r2SCAN predicts that Pt3GeSi [Cmcm, #63] (-3% biaxial (001) strain at constant perpendicular cell length) has a half-trace of the in-plane stress tensor (compression negative) of -14.86 GPa.